Simulation summary

Compound, Symmetry, Method, Average electron effective mass [m_e]
GaNaSe2, "I-42d, tetragonal", mTASK, 0.59
Al3AsSb2, "P3m1, trigonal", DFT (PBEsol), 0.10
AlGaLi2O4, "I-4, tetragonal", DFT (PBEsol), 0.43
BiGaS3, "P2_1/m, monoclinic", r2SCAN meta-GGA, 0.45